Calculated properties

r²SCAN gives In2BSb3 (Imm2) a crystal density of 5.844 g/cc, a mean nearest-neighbour (NN) spacing of 2.486 Å, a cell parameter a of 4.263 Å, a b-axis length of 12.94 Å, a c-axis length of 6.242 Å and an average of the 4 shortest interatomic distances from the B site of 2.374 Å. PBE gives InAlN2 (Pmn2_1) (under biaxial strain of +1.5% in the (001) plane) a mean atomic volume of 13.3 Å³ per atom. SevenNet-0 (machine-learned potential) gives Co5Cu3 (Fmm2) (under biaxial strain of -1.5% in the (010) plane) a mean atomic volume of 11.2 Å³ per atom. PET-OMAD-S (machine-learned potential) gives PbWS4 (I4_1/a) a mean atomic volume of 24.5 Å³ per atom. MACE-MPA-0 (machine-learned potential) predicts that In3Al2P5 (R3m) (uniaxially strained by +1.6% along [0001]) has a strain energy of 2.261 meV/atom and a uniaxial stress (tension positive) of 1.878 GPa. PBEsol gives CeAuSb2 (P4/nmm) a calculated bandgap energy of 0.00 eV. Experiment gives it a band gap of 0 eV (a metal, no gap). SCAN gives HfZrCN (R3m) (remark: doubtful: it includes the strain energy of another functional's geometry) a formation energy per atom of -1.59 eV atom⁻¹. PBEsol predicts that Zn2SnGeO6 (R3) ((0001) biaxial strain, ε∥ = +1.6%, ε⊥ = 0) has an electron band mass of 0.18 m_e.